First-principles data

hexagonal AlC2GeNb4 (P-6m2)
functional: r2SCAN
Ge 4p orbital occupancy per atom: 2.7
band center ε_4p − E_F of occupied Ge states: -3.42 eV
C 2p orbital occupancy per atom: 3.1
band center ε_2p − E_F of occupied C states: -4.70 eV

tetragonal Cu5NiPd4 (P4/mmm)
functional: r2SCAN
ρλ product along the least favorable axis: 13.7 ×10⁻¹⁶ Ω m²
spin polarization P of the electric current: 33 %

monoclinic Co3Ir2Ni2 (C2/m)
functional: r2SCAN
EFG tensor eigenvalue V_zz for Ni: -0.95 ×10²¹ V/m²
asymmetry parameter η of the Ni EFG tensor: 0.93
absolute value of eQV_zz/h at the nickel nucleus: 3.71 MHz
highest zero-field quadrupole resonance frequency of the Ni nuclei: 2.10 MHz

tetragonal Cr2LiO8Sc (I-4m2)
functional: r2SCAN
average Bader volume of Li: 3.4 Å³
average Bader volume of Sc: 8.4 Å³
average Bader volume of Cr: 6.9 Å³
average Bader volume of O: 14.1 Å³